Calculated properties

DFT-r2SCAN predicts that Na2S2O6·2H2O (Pnma) has a vibrational free energy (50 K) of 140 meV/atom, a vibrational free energy (100 K) of 138 meV/atom, a vibrational free energy (200 K) of 129 meV/atom, a vibrational free energy (298 K) of 113 meV/atom, a vibrational free energy (600 K) of 37 meV/atom and a vibrational free energy (1000 K) of -111 meV/atom. DFT-r2SCAN predicts that rock-salt baria (Fm$\bar{3}$m) has a vibrational free energy (50 K) of 29 meV/atom, a vibrational free energy (100 K) of 24 meV/atom, a vibrational free energy (200 K) of 2 meV/atom, a vibrational free energy (298 K) of -30 meV/atom, a vibrational free energy (600 K) of -173 meV/atom and a vibrational free energy (1000 K) of -422 meV/atom. DFT-r2SCAN predicts that monoclinic RbK(NO3)2 (C2/c) has a vibrational free energy (50 K) of 87 meV/atom, a vibrational free energy (100 K) of 83 meV/atom, a vibrational free energy (200 K) of 66 meV/atom, a vibrational free energy (298 K) of 41 meV/atom, a vibrational free energy (600 K) of -67 meV/atom and a vibrational free energy (1000 K) of -261 meV/atom. DFT-r2SCAN predicts that B20 PdAl has a vibrational free energy (50 K) of 38 meV/atom, a vibrational free energy (100 K) of 36 meV/atom, a vibrational free energy (200 K) of 21 meV/atom, a vibrational free energy (298 K) of -4 meV/atom, a vibrational free energy (600 K) of -122 meV/atom and a vibrational free energy (1000 K) of -338 meV/atom. r2SCAN+rVV10 predicts that monoclinic MgZrSe$_{3}$ (P2$_{1}$/m) has a vibrational free energy (50 K) of 29 meV/atom, a vibrational free energy (100 K) of 25 meV/atom, a vibrational free energy (200 K) of 4 meV/atom, a vibrational free energy (298 K) of -27 meV/atom, a vibrational free energy (600 K) of -166 meV/atom and a vibrational free energy (1000 K) of -410 meV/atom. r2SCAN+rVV10 predicts that trigonal dialuminum triselenide (Al$_{2}$Se$_{3}$) (P3m1) has a vibrational free energy (50 K) of 38 meV/atom, a vibrational free energy (100 K) of 34 meV/atom, a vibrational free energy (200 K) of 17 meV/atom, a vibrational free energy (298 K) of -9 meV/atom, a vibrational free energy (600 K) of -133 meV/atom and a vibrational free energy (1000 K) of -357 meV/atom. DFT-r2SCAN gives cubic dicalcium nitride hydride (Ca$_{2}$NH) (Fd$\bar{3}$m) a vibrational free energy (50 K) of 69 meV/atom, a vibrational free energy (100 K) of 68 meV/atom, a vibrational free energy (200 K) of 60 meV/atom, a vibrational free energy (298 K) of 44 meV/atom, a vibrational free energy (600 K) of -38 meV/atom and a vibrational free energy (1000 K) of -202 meV/atom. r2SCAN+U predicts that Al3CrO6 (Pc) has a vibrational free energy (50 K) of 89 meV/atom, a vibrational free energy (100 K) of 89 meV/atom, a vibrational free energy (200 K) of 86 meV/atom, a vibrational free energy (298 K) of 77 meV/atom, a vibrational free energy (600 K) of 20 meV/atom and a vibrational free energy (1000 K) of -109 meV/atom. r2SCAN+rVV10 predicts that monoclinic Bi$_{3}$Se$_{4}$Br (C2/m) has a vibrational free energy (50 K) of 18 meV/atom, a vibrational free energy (100 K) of 10 meV/atom, a vibrational free energy (200 K) of -21 meV/atom, a vibrational free energy (298 K) of -63 meV/atom, a vibrational free energy (600 K) of -237 meV/atom and a vibrational free energy (1000 K) of -527 meV/atom. r2SCAN+U predicts that rhombohedral trinickel tellurate (Ni$_{3}$TeO$_{6}$) (R3) has a vibrational free energy (50 K) of 70 meV/atom, a vibrational free energy (100 K) of 69 meV/atom, a vibrational free energy (200 K) of 62 meV/atom, a vibrational free energy (298 K) of 48 meV/atom, a vibrational free energy (600 K) of -30 meV/atom and a vibrational free energy (1000 K) of -190 meV/atom. DFT-r2SCAN gives rhombohedral scandium(III) fluoride (R$\bar{3}$c) a vibrational free energy (50 K) of 51 meV/atom, a vibrational free energy (100 K) of 49 meV/atom, a vibrational free energy (200 K) of 36 meV/atom, a vibrational free energy (298 K) of 14 meV/atom, a vibrational free energy (600 K) of -91 meV/atom and a vibrational free energy (1000 K) of -288 meV/atom. DFT-r2SCAN predicts that monoclinic Sb$_{3}$O$_{4}$Cl (P2/c) has a vibrational free energy (50 K) of 50 meV/atom, a vibrational free energy (100 K) of 46 meV/atom, a vibrational free energy (200 K) of 30 meV/atom, a vibrational free energy (298 K) of 5 meV/atom, a vibrational free energy (600 K) of -110 meV/atom and a vibrational free energy (1000 K) of -319 meV/atom. DFT-r2SCAN gives hexagonal ZrFe$_{6}$Ge$_{6}$ (P6/mmm) a vibrational free energy (50 K) of 36 meV/atom, a vibrational free energy (100 K) of 33 meV/atom, a vibrational free energy (200 K) of 18 meV/atom, a vibrational free energy (298 K) of -7 meV/atom, a vibrational free energy (600 K) of -128 meV/atom and a vibrational free energy (1000 K) of -346 meV/atom. DFT-r2SCAN gives orthorhombic InGa$_{2}$N$_{3}$ (Cmc2$_{1}$) a vibrational free energy (50 K) of 72 meV/atom, a vibrational free energy (100 K) of 71 meV/atom, a vibrational free energy (200 K) of 63 meV/atom, a vibrational free energy (298 K) of 47 meV/atom, a vibrational free energy (600 K) of -34 meV/atom and a vibrational free energy (1000 K) of -196 meV/atom. r2SCAN+rVV10 predicts that orthorhombic LiCaBi (Pnma) has a vibrational free energy (50 K) of 32 meV/atom, a vibrational free energy (100 K) of 27 meV/atom, a vibrational free energy (200 K) of 6 meV/atom, a vibrational free energy (298 K) of -26 meV/atom, a vibrational free energy (600 K) of -166 meV/atom and a vibrational free energy (1000 K) of -410 meV/atom. DFT-r2SCAN gives rhombohedral silicon oxide phosphate (Si$_{5}$O(PO$_{4}$)$_{6}$) (R$\bar{3}$) a vibrational free energy (50 K) of 109 meV/atom, a vibrational free energy (100 K) of 108 meV/atom, a vibrational free energy (200 K) of 104 meV/atom, a vibrational free energy (298 K) of 94 meV/atom, a vibrational free energy (600 K) of 37 meV/atom and a vibrational free energy (1000 K) of -88 meV/atom. DFT-r2SCAN predicts that hexagonal chromium diboride (CrB$_{2}$) (P6$_{3}$/mmc) has a vibrational free energy (50 K) of 102 meV/atom, a vibrational free energy (100 K) of 102 meV/atom, a vibrational free energy (200 K) of 99 meV/atom, a vibrational free energy (298 K) of 91 meV/atom, a vibrational free energy (600 K) of 39 meV/atom and a vibrational free energy (1000 K) of -80 meV/atom. DFT-r2SCAN gives cubic Ca$_{6}$NbO$_{8}$ (Fm$\bar{3}$m) a vibrational free energy (50 K) of 56 meV/atom, a vibrational free energy (100 K) of 55 meV/atom, a vibrational free energy (200 K) of 47 meV/atom, a vibrational free energy (298 K) of 31 meV/atom, a vibrational free energy (600 K) of -58 meV/atom and a vibrational free energy (1000 K) of -233 meV/atom. DFT-r2SCAN gives rhombohedral Zr$_{3}$O (R32) a vibrational free energy (50 K) of 42 meV/atom, a vibrational free energy (100 K) of 40 meV/atom, a vibrational free energy (200 K) of 26 meV/atom, a vibrational free energy (298 K) of 2 meV/atom, a vibrational free energy (600 K) of -111 meV/atom and a vibrational free energy (1000 K) of -319 meV/atom. DFT-r2SCAN predicts that BaBi2Al4O12 (I4/m) has a vibrational free energy (50 K) of 75 meV/atom, a vibrational free energy (100 K) of 74 meV/atom, a vibrational free energy (200 K) of 67 meV/atom, a vibrational free energy (298 K) of 53 meV/atom, a vibrational free energy (600 K) of -23 meV/atom and a vibrational free energy (1000 K) of -178 meV/atom. r2SCAN+rVV10 predicts that trigonal Ba$_{2}$SrBi$_{2}$ (P$\bar{3}$m1) has a vibrational free energy (50 K) of 11 meV/atom, a vibrational free energy (100 K) of 0.0 meV/atom, a vibrational free energy (200 K) of -37 meV/atom, a vibrational free energy (298 K) of -87 meV/atom, a vibrational free energy (600 K) of -284 meV/atom and a vibrational free energy (1000 K) of -606 meV/atom. DFT-r2SCAN gives tetragonal ruthenium oxide (RuO$_{2}$) (P4$_{2}$/mnm) a vibrational free energy (50 K) of 75 meV/atom, a vibrational free energy (100 K) of 75 meV/atom, a vibrational free energy (200 K) of 69 meV/atom, a vibrational free energy (298 K) of 57 meV/atom, a vibrational free energy (600 K) of -15 meV/atom and a vibrational free energy (1000 K) of -165 meV/atom. r2SCAN+rVV10 predicts that Ba3SiO (Pnma) has a vibrational free energy (50 K) of 23 meV/atom, a vibrational free energy (100 K) of 16 meV/atom, a vibrational free energy (200 K) of -11 meV/atom, a vibrational free energy (298 K) of -49 meV/atom, a vibrational free energy (600 K) of -210 meV/atom and a vibrational free energy (1000 K) of -484 meV/atom. r2SCAN+rVV10 gives tetragonal ordered Sr$_{0.5}$Ca$_{0.5}$S (P4/nmm) a vibrational free energy (50 K) of 33 meV/atom, a vibrational free energy (100 K) of 31 meV/atom, a vibrational free energy (200 K) of 14 meV/atom, a vibrational free energy (298 K) of -13 meV/atom, a vibrational free energy (600 K) of -139 meV/atom and a vibrational free energy (1000 K) of -364 meV/atom. r2SCAN+rVV10 predicts that tetragonal CdIn$_{4}$Br$_{6}$ (P4/mnc) has a vibrational free energy (50 K) of 11 meV/atom, a vibrational free energy (100 K) of 0.0 meV/atom, a vibrational free energy (200 K) of -39 meV/atom, a vibrational free energy (298 K) of -89 meV/atom, a vibrational free energy (600 K) of -289 meV/atom and a vibrational free energy (1000 K) of -614 meV/atom. DFT-r2SCAN gives tetragonal Sc$_{4}$SiSe$_{3}$ (I4/mmm) a vibrational free energy (50 K) of 35 meV/atom, a vibrational free energy (100 K) of 32 meV/atom, a vibrational free energy (200 K) of 16 meV/atom, a vibrational free energy (298 K) of -11 meV/atom, a vibrational free energy (600 K) of -134 meV/atom and a vibrational free energy (1000 K) of -357 meV/atom. r2SCAN+rVV10 gives orthorhombic Te$_{2}$SeO$_{7}$ (Pmn2$_{1}$) a vibrational free energy (50 K) of 68 meV/atom, a vibrational free energy (100 K) of 66 meV/atom, a vibrational free energy (200 K) of 54 meV/atom, a vibrational free energy (298 K) of 35 meV/atom, a vibrational free energy (600 K) of -58 meV/atom and a vibrational free energy (1000 K) of -237 meV/atom. DFT-r2SCAN predicts that Gd4Si3S12 (R3c) has a vibrational free energy (50 K) of 44 meV/atom, a vibrational free energy (100 K) of 40 meV/atom, a vibrational free energy (200 K) of 24 meV/atom, a vibrational free energy (298 K) of -1 meV/atom, a vibrational free energy (600 K) of -119 meV/atom and a vibrational free energy (1000 K) of -334 meV/atom. r2SCAN+rVV10 gives hexagonal cadmium(II) telluride (CdTe) (P6$_{4}$22) a vibrational free energy (50 K) of 16 meV/atom, a vibrational free energy (100 K) of 6 meV/atom, a vibrational free energy (200 K) of -27 meV/atom, a vibrational free energy (298 K) of -72 meV/atom, a vibrational free energy (600 K) of -254 meV/atom and a vibrational free energy (1000 K) of -556 meV/atom. r2SCAN+rVV10 gives monoclinic Ge$_{2}$SiAs$_{3}$ (C2/m) a vibrational free energy (50 K) of 37 meV/atom, a vibrational free energy (100 K) of 34 meV/atom, a vibrational free energy (200 K) of 17 meV/atom, a vibrational free energy (298 K) of -11 meV/atom, a vibrational free energy (600 K) of -136 meV/atom and a vibrational free energy (1000 K) of -361 meV/atom. r2SCAN+U predicts that tetragonal Sm$_{2}$Mo$_{2}$O$_{7}$ (I4$_{1}$/a) has a vibrational free energy (50 K) of 62 meV/atom, a vibrational free energy (100 K) of 60 meV/atom, a vibrational free energy (200 K) of 50 meV/atom, a vibrational free energy (298 K) of 32 meV/atom, a vibrational free energy (600 K) of -60 meV/atom and a vibrational free energy (1000 K) of -237 meV/atom. DFT-r2SCAN gives B-tantalum(V) oxide a vibrational free energy (50 K) of 71 meV/atom, a vibrational free energy (100 K) of 69 meV/atom, a vibrational free energy (200 K) of 61 meV/atom, a vibrational free energy (298 K) of 45 meV/atom, a vibrational free energy (600 K) of -39 meV/atom and a vibrational free energy (1000 K) of -205 meV/atom.